Relaxed structures from a DFT study of Zr on Si's site at the 90° Shockley partial in Si (Fd-3m)

They can include metastable forms and reference structures, such as a clean host or a free molecule. Learned potentials proposed many of the starting structures, and made any amorphous part.

The defect in the dipole's cell (Si575Zr), relaxed in r2SCAN:
576
Lattice="18.8602 -18.9094 0.0129 21.0645 18.9094 -0.0214 0 0 15.3992" pbc="T T T"
Si 19.641 -16.153 0.033
Si 21.828 -15.355 0.028
Si 15.068 -12.994 0.025
Si 21.732 -13.001 0.018
Si 17.292 -12.203 0.025
Si 23.914 -12.179 0.012
Si 10.551 -9.867 0.025
Si 17.26 -9.837 0.016
Si 23.878 -9.844 0.004
Si 12.785 -9.05 0.004
Si 19.486 -9.053 0.011
Si 19.517 -6.692 0.008
Si 28.277 -6.02 -0.001
Si 8.259 -5.885 0.015
Si 15.069 -5.894 0.006
Si 21.745 -5.903 0
Si 34.794 -3.605 0.024
Si 8.185 -3.512 0.005
Si 15.167 -3.528 0.003
Si 21.851 -3.542 -0.002
Si 30.378 -3.002 0.022
Si 3.678 -2.759 0.031
Si 17.441 -2.754 -0.001
Si 17.742 -0.405 0.007
Si 36.664 -0.424 0.024
Si 20.263 2.749 -0.002
Si 34 2.718 0.035
Si 7.343 2.789 0.005
Si 13.747 2.896 0.013
Si 29.345 3.427 0.025
Si 22.515 3.541 -0.004
Si 36.22 3.549 0.019
Si 15.956 3.607 0.001
Si 29.366 5.824 0.019
Si 16.016 5.943 0.003
Si 22.62 5.9 -0.002
Si 31.613 6.64 0.015
Si 18.226 6.714 -0.002
Si 24.865 6.674 0.002
Si 24.894 9.042 0.003
Si 18.245 9.061 0.004
Si 13.844 9.832 0.02
Si 27.129 9.826 0.015
Si 20.454 9.85 0
Si 13.816 12.167 0.038
Si 20.419 12.207 0.004
Si 27.103 12.202 0.006
Si 16.005 12.96 0.001
Si 22.629 12.994 0.002
Si 22.534 15.352 0.007
Si 18.098 16.13 0.015
Si 3.355 -0.399 0.095
Si 1.091 0.396 0.051
Si 7.634 0.427 0.079
Si 34.428 0.369 0.058
Si 13.35 0.614 0.26
Zr 31.717 -0.833 0.439
Si 11.138 0.617 1.256
Si 11.719 -3.424 1.808
Si 27.736 -0.453 1.844
Si 23.334 0.384 1.844
Si 10.581 2.868 1.759
Si 18.426 -12.985 1.947
Si 25.028 -12.958 1.923
Si 20.632 -12.198 1.941
Si 13.895 -9.859 1.936
Si 20.595 -9.842 1.934
Si 27.19 -9.814 1.899
Si 16.134 -9.059 1.943
Si 29.411 -9.081 1.917
Si 9.431 -9.042 1.949
Si 22.802 -9.046 1.931
Si 29.402 -6.756 1.916
Si 16.166 -6.683 1.941
Si 22.828 -6.695 1.926
Si 9.435 -6.637 1.935
Si 18.413 -5.905 1.934
Si 25.042 -5.917 1.914
Si 11.686 -5.823 1.873
Si 25.131 -3.563 1.916
Si 18.518 -3.541 1.934
Si 20.769 -2.75 1.92
Si 27.345 -2.794 1.938
Si 14.056 -2.7 1.907
Si 21.056 -0.399 1.901
Si 37.718 0.412 1.944
Si 23.631 2.735 1.904
Si 4.079 2.761 1.943
Si 16.969 2.757 1.93
Si 19.195 3.548 1.924
Si 25.929 3.478 1.897
Si 6.231 3.609 1.909
Si 12.714 3.732 1.917
Si 32.732 5.795 1.94
Si 19.298 5.904 1.923
Si 25.994 5.858 1.912
Si 12.736 6.039 1.924
Si 14.95 6.743 1.927
Si 21.523 6.697 1.922
Si 8.347 6.771 1.859
Si 28.268 9.025 1.938
Si 14.951 9.071 1.937
Si 21.555 9.057 1.926
Si 23.78 9.845 1.925
Si 17.149 9.855 1.927
Si 17.111 12.199 1.931
Si 23.754 12.21 1.93
Si 19.306 12.991 1.931
Si 25.978 13.007 1.931
Si 19.21 15.342 1.939
Si 21.397 16.145 1.932
Si 21.087 18.505 1.942
Si 16.327 -16.137 1.96
Si 18.529 -15.342 1.958
Si 13.903 -12.25 1.951
Si 31.587 -5.933 1.976
Si 31.518 -3.579 2.018
Si 4.833 -3.536 1.958
Si 33.741 -2.804 1.96
Si 7.057 -2.707 1.963
Si 14.531 -0.372 2.006
Si 4.485 0.415 2.014
Si 16.748 0.403 1.953
Si 30.424 2.572 1.976
Si 32.741 3.376 1.958
Si 28.255 6.625 1.955
Si 33.549 -0.449 2.149
Si 6.796 -0.34 2.114
Si 30.005 0.203 2.264
Si 11.235 -0.341 3.464
Si 26.565 0.339 3.716
Si 9.471 3.683 3.695
Si 26.089 -9.07 3.832
Si 26.091 -6.744 3.838
Si 12.791 -6.631 3.828
Si 28.306 -6.039 3.842
Si 21.743 -5.902 3.849
Si 28.328 -3.734 3.843
Si 21.845 -3.548 3.842
Si 24.07 -2.76 3.834
Si 10.658 -2.648 3.756
Si 24.328 -0.409 3.794
Si 20.276 2.749 3.843
Si 27.008 2.672 3.848
Si 13.687 2.784 3.822
Si 22.529 3.538 3.829
Si 15.903 3.556 3.849
Si 22.631 5.902 3.838
Si 9.452 6.008 3.76
Si 18.208 6.693 3.846
Si 24.879 6.678 3.833
Si 11.644 6.776 3.845
Si 18.235 9.044 3.847
Si 11.637 9.096 3.847
Si 24.911 9.056 3.843
Si 19.651 -16.143 3.885
Si 21.837 -15.342 3.879
Si 15.086 -12.985 3.873
Si 21.737 -12.991 3.867
Si 17.305 -12.197 3.872
Si 23.929 -12.194 3.857
Si 10.548 -9.873 3.868
Si 23.89 -9.852 3.851
Si 17.269 -9.836 3.864
Si 19.492 -9.053 3.859
Si 12.776 -9.031 3.852
Si 19.521 -6.695 3.854
Si 15.053 -5.869 3.864
Si 8.321 -5.804 3.868
Si 34.803 -3.601 3.897
Si 15.126 -3.491 3.867
Si 8.309 -3.389 3.86
Si 3.655 -2.765 3.874
Si 17.42 -2.742 3.859
Si 3.338 -0.404 3.883
Si 17.725 -0.393 3.912
Si 36.753 -0.397 3.912
Si 1.106 0.407 3.871
Si 13.432 0.426 3.898
Si 19.997 0.397 3.856
Si 34.03 2.759 3.879
Si 7.298 2.892 3.86
Si 29.352 3.377 3.927
Si 36.247 3.567 3.863
Si 29.368 5.792 3.896
Si 15.993 5.909 3.85
Si 31.611 6.632 3.862
Si 13.848 9.842 3.856
Si 20.444 9.839 3.851
Si 27.15 9.858 3.853
Si 13.826 12.174 3.872
Si 20.412 12.195 3.855
Si 27.145 12.251 3.85
Si 16.016 12.966 3.865
Si 22.619 12.986 3.853
Si 22.519 15.344 3.856
Si 18.108 16.145 3.867
Si 30.453 -2.846 4.01
Si 34.553 0.445 3.985
Si 7.705 0.602 4.131
Si 29.914 -0.596 4.526
Si 9.909 0.607 5.127
Si 27.702 -0.609 5.51
Si 10.448 2.851 5.627
Si 11.708 -3.433 5.74
Si 27.3 -2.891 5.748
Si 23.31 0.399 5.736
Si 25.885 3.515 5.749
Si 12.661 3.585 5.749
Si 8.359 6.748 5.71
Si 16.324 -16.14 5.82
Si 18.527 -15.345 5.814
Si 18.424 -12.988 5.802
Si 25.025 -12.945 5.796
Si 13.946 -12.198 5.796
Si 20.631 -12.202 5.795
Si 13.917 -9.825 5.778
Si 20.591 -9.847 5.787
Si 27.195 -9.829 5.752
Si 22.798 -9.057 5.776
Si 29.4 -9.064 5.784
Si 9.428 -9.048 5.792
Si 16.152 -9.043 5.786
Si 16.179 -6.677 5.779
Si 22.817 -6.711 5.774
Si 29.398 -6.742 5.787
Si 9.432 -6.646 5.789
Si 31.602 -5.995 5.824
Si 18.423 -5.902 5.778
Si 25.027 -5.941 5.763
Si 11.679 -5.831 5.766
Si 25.09 -3.606 5.761
Si 4.816 -3.55 5.79
Si 18.529 -3.544 5.773
Si 33.706 -2.791 5.808
Si 7.026 -2.708 5.778
Si 14.016 -2.694 5.815
Si 20.778 -2.749 5.767
Si 21.068 -0.4 5.77
Si 33.457 -0.427 5.823
Si 4.318 0.407 5.839
Si 16.591 0.408 5.836
Si 37.809 0.421 5.82
Si 16.957 2.749 5.774
Si 23.607 2.749 5.761
Si 4.082 2.772 5.793
Si 19.191 3.541 5.765
Si 32.867 3.525 5.817
Si 6.239 3.629 5.804
Si 12.705 5.93 5.754
Si 19.296 5.901 5.769
Si 25.977 5.884 5.764
Si 32.788 5.894 5.79
Si 14.914 6.705 5.77
Si 21.524 6.688 5.764
Si 28.234 6.651 5.788
Si 14.931 9.049 5.779
Si 21.554 9.049 5.771
Si 28.26 9.041 5.779
Si 17.142 9.823 5.773
Si 23.78 9.832 5.769
Si 17.119 12.165 5.778
Si 23.749 12.198 5.773
Si 19.308 12.985 5.782
Si 25.969 12.996 5.773
Si 19.216 15.34 5.789
Si 21.407 16.145 5.788
Si 21.175 18.515 5.811
Si 31.576 -3.673 5.873
Si 6.528 -0.374 5.891
Si 14.268 -0.333 5.942
Si 30.648 2.676 5.865
Si 31.256 0.373 6.161
Si 9.814 -0.374 7.312
Si 26.743 0.334 7.5
Si 10.407 -2.681 7.599
Si 24.433 -0.409 7.616
Si 27.021 2.691 7.645
Si 9.467 3.674 7.587
Si 9.443 5.996 7.637
Si 19.654 -16.146 7.741
Si 21.839 -15.345 7.732
Si 15.076 -12.991 7.728
Si 21.744 -12.988 7.72
Si 17.297 -12.198 7.726
Si 23.928 -12.16 7.713
Si 10.547 -9.86 7.722
Si 17.263 -9.833 7.717
Si 23.9 -9.819 7.704
Si 12.784 -9.049 7.703
Si 19.488 -9.05 7.711
Si 26.107 -9.039 7.677
Si 12.812 -6.664 7.678
Si 19.517 -6.69 7.707
Si 26.125 -6.699 7.687
Si 8.258 -5.883 7.713
Si 15.068 -5.893 7.705
Si 21.744 -5.901 7.699
Si 28.338 -5.933 7.706
Si 28.381 -3.588 7.709
Si 34.81 -3.632 7.706
Si 8.184 -3.51 7.704
Si 15.165 -3.527 7.701
Si 21.848 -3.542 7.696
Si 3.679 -2.76 7.735
Si 17.437 -2.753 7.697
Si 24.082 -2.753 7.681
Si 17.741 -0.404 7.703
Si 36.738 -0.409 7.72
Si 19.981 0.4 7.677
Si 34.524 0.373 7.717
Si 34.023 2.712 7.744
Si 7.342 2.789 7.705
Si 20.262 2.75 7.693
Si 13.747 2.894 7.71
Si 29.332 3.434 7.713
Si 22.513 3.542 7.686
Si 15.956 3.606 7.695
Si 36.233 3.555 7.729
Si 29.36 5.832 7.707
Si 16.017 5.941 7.693
Si 22.618 5.901 7.693
Si 11.647 6.737 7.674
Si 18.227 6.713 7.696
Si 24.863 6.674 7.692
Si 31.607 6.65 7.708
Si 24.892 9.042 7.698
Si 11.643 9.059 7.678
Si 18.246 9.06 7.702
Si 13.849 9.823 7.711
Si 20.456 9.847 7.699
Si 27.126 9.831 7.703
Si 13.826 12.154 7.736
Si 20.422 12.202 7.706
Si 27.101 12.206 7.7
Si 16.019 12.942 7.697
Si 22.632 12.991 7.704
Si 22.534 15.349 7.712
Si 18.106 16.135 7.712
Si 30.596 -2.855 7.836
Si 3.375 -0.398 7.815
Si 1.125 0.404 7.79
Si 7.63 0.426 7.78
Si 13.352 0.612 7.958
Si 31.141 -0.611 8.34
Si 11.139 0.614 8.954
Si 33.311 -0.609 9.447
Si 11.72 -3.421 9.508
Si 27.572 -0.428 9.534
Si 23.308 0.392 9.545
Si 10.582 2.865 9.458
Si 18.425 -12.988 9.648
Si 25.026 -12.962 9.623
Si 13.895 -12.252 9.648
Si 20.631 -12.198 9.641
Si 13.891 -9.86 9.635
Si 20.596 -9.842 9.633
Si 27.185 -9.825 9.598
Si 16.131 -9.061 9.642
Si 29.403 -9.104 9.613
Si 9.429 -9.035 9.646
Si 22.803 -9.043 9.629
Si 29.395 -6.786 9.614
Si 16.163 -6.684 9.64
Si 22.828 -6.693 9.623
Si 9.434 -6.633 9.634
Si 18.409 -5.906 9.632
Si 25.043 -5.912 9.61
Si 11.686 -5.82 9.572
Si 25.131 -3.56 9.609
Si 18.511 -3.542 9.631
Si 33.738 -2.9 9.648
Si 27.346 -2.788 9.63
Si 14.057 -2.698 9.606
Si 20.759 -2.75 9.614
Si 21.04 -0.398 9.6
Si 23.616 2.741 9.602
Si 4.082 2.758 9.647
Si 16.97 2.76 9.628
Si 32.725 3.388 9.644
Si 19.197 3.548 9.624
Si 25.908 3.492 9.593
Si 6.232 3.606 9.611
Si 12.715 3.727 9.615
Si 32.718 5.804 9.63
Si 19.298 5.905 9.623
Si 25.985 5.87 9.609
Si 12.738 6.033 9.621
Si 14.954 6.73 9.621
Si 21.524 6.695 9.621
Si 28.241 6.651 9.635
Si 8.343 6.763 9.558
Si 28.262 9.043 9.627
Si 14.958 9.053 9.626
Si 21.555 9.055 9.626
Si 17.152 9.849 9.629
Si 23.781 9.841 9.625
Si 17.114 12.193 9.636
Si 23.755 12.207 9.631
Si 19.307 12.988 9.632
Si 25.979 13.004 9.631
Si 19.203 15.339 9.64
Si 21.391 16.141 9.637
Si 16.328 -16.146 9.666
Si 18.529 -15.345 9.662
Si 31.589 -6.027 9.697
Si 4.834 -3.539 9.66
Si 7.058 -2.709 9.664
Si 14.534 -0.371 9.705
Si 4.494 0.413 9.731
Si 16.753 0.405 9.653
Si 37.704 0.401 9.675
Si 30.37 2.651 9.699
Si 21.08 18.501 9.664
Si 31.569 -3.705 9.765
Si 6.802 -0.342 9.822
Si 29.761 0.344 9.934
Si 11.237 -0.341 11.163
Si 26.503 0.366 11.447
Si 9.472 3.677 11.394
Si 26.084 -9.077 11.529
Si 26.083 -6.75 11.534
Si 12.792 -6.628 11.527
Si 28.298 -6.051 11.531
Si 21.736 -5.907 11.544
Si 28.322 -3.744 11.532
Si 21.832 -3.551 11.534
Si 24.052 -2.759 11.521
Si 10.659 -2.648 11.456
Si 24.285 -0.404 11.504
Si 36.543 -0.42 11.544
Si 34.219 0.341 11.476
Si 20.275 2.75 11.546
Si 13.689 2.784 11.523
Si 22.527 3.539 11.534
Si 22.63 5.903 11.542
Si 9.451 6 11.458
Si 18.209 6.692 11.549
Si 24.878 6.68 11.538
Si 11.643 6.764 11.542
Si 11.636 9.081 11.544
Si 24.91 9.057 11.545
Si 19.648 -16.149 11.587
Si 21.834 -15.345 11.581
Si 15.062 -13.011 11.569
Si 21.733 -12.995 11.567
Si 17.286 -12.215 11.569
Si 23.925 -12.199 11.557
Si 10.547 -9.864 11.566
Si 23.885 -9.856 11.55
Si 17.259 -9.849 11.562
Si 19.483 -9.062 11.556
Si 12.776 -9.027 11.551
Si 19.514 -6.702 11.551
Si 15.053 -5.867 11.564
Si 8.322 -5.805 11.57
Si 34.793 -3.61 11.605
Si 15.127 -3.49 11.568
Si 8.311 -3.39 11.561
Si 3.653 -2.77 11.577
Si 17.42 -2.74 11.56
Si 3.331 -0.409 11.592
Si 17.726 -0.39 11.615
Si 1.093 0.4 11.585
Si 13.435 0.427 11.598
Si 19.999 0.398 11.565
Si 26.972 2.701 11.553
Si 33.978 2.712 11.55
Si 7.3 2.888 11.561
Si 29.29 3.479 11.611
Si 36.207 3.531 11.553
Si 15.905 3.556 11.551
Si 15.994 5.908 11.552
Si 29.342 5.86 11.585
Si 31.605 6.643 11.559
Si 18.234 9.044 11.552
Si 13.859 9.79 11.556
Si 20.444 9.838 11.553
Si 27.15 9.859 11.554
Si 13.842 12.104 11.573
Si 20.41 12.194 11.557
Si 27.146 12.25 11.552
Si 16.008 12.954 11.57
Si 22.618 12.983 11.555
Si 22.516 15.34 11.558
Si 18.089 16.143 11.566
Si 30.462 -2.889 11.694
Si 7.713 0.6 11.833
Si 29.869 -0.632 12.096
Si 9.915 0.607 12.829
Si 27.693 -0.632 13.179
Si 10.451 2.852 13.329
Si 27.186 -9.842 13.448
Si 25.054 -3.618 13.446
Si 11.71 -3.433 13.441
Si 27.257 -2.912 13.417
Si 8.355 6.737 13.407
Si 16.294 -16.156 13.507
Si 18.505 -15.36 13.507
Si 18.409 -13.001 13.498
Si 25.021 -12.952 13.495
Si 13.941 -12.199 13.492
Si 20.618 -12.213 13.492
Si 20.58 -9.857 13.484
Si 13.915 -9.825 13.475
Si 22.787 -9.068 13.474
Si 29.392 -9.082 13.477
Si 9.43 -9.049 13.496
Si 16.15 -9.045 13.484
Si 29.381 -6.765 13.477
Si 16.18 -6.678 13.478
Si 22.803 -6.721 13.469
Si 9.434 -6.647 13.491
Si 31.598 -6.057 13.495
Si 25.011 -5.955 13.457
Si 18.423 -5.903 13.477
Si 11.68 -5.831 13.467
Si 4.818 -3.554 13.49
Si 18.53 -3.545 13.473
Si 20.78 -2.75 13.469
Si 33.659 -2.802 13.521
Si 7.027 -2.711 13.478
Si 14.017 -2.693 13.516
Si 21.072 -0.401 13.482
Si 33.321 -0.428 13.512
Si 4.324 0.405 13.536
Si 16.591 0.409 13.539
Si 23.315 0.399 13.464
Si 37.662 0.39 13.468
Si 23.604 2.75 13.469
Si 4.081 2.768 13.492
Si 16.957 2.751 13.478
Si 30.594 2.785 13.494
Si 19.192 3.541 13.469
Si 25.879 3.521 13.47
Si 32.85 3.525 13.493
Si 6.238 3.624 13.503
Si 12.663 3.585 13.451
Si 12.705 5.93 13.456
Si 19.296 5.9 13.472
Si 25.975 5.889 13.473
Si 32.784 5.895 13.485
Si 14.917 6.699 13.479
Si 21.525 6.688 13.469
Si 28.23 6.664 13.505
Si 14.934 9.039 13.493
Si 21.555 9.049 13.474
Si 28.258 9.049 13.487
Si 17.139 9.825 13.479
Si 23.781 9.831 13.473
Si 17.111 12.17 13.485
Si 23.75 12.197 13.475
Si 19.3 12.988 13.481
Si 25.971 12.991 13.476
Si 19.209 15.345 13.485
Si 21.397 16.145 13.484
Si 21.082 18.506 13.484
Si 31.546 -3.752 13.565
Si 6.532 -0.376 13.591
Si 14.268 -0.332 13.644
Si 31.012 0.49 13.728
Si 9.817 -0.374 15.013
Si 26.823 0.31 15.223
Si 10.408 -2.682 15.299
Si 24.483 -0.415 15.326
Si 27.04 2.678 15.347
Si 9.467 3.676 15.287
Si 9.442 5.998 15.337
Si 26.08 -9.079 15.375
Si 26.076 -6.754 15.383
Si 12.814 -6.665 15.378
Si 28.222 -3.708 15.391
Si 24.087 -2.755 15.383
Si 19.982 0.399 15.385
Si 11.646 6.741 15.376
Si 11.64 9.064 15.38
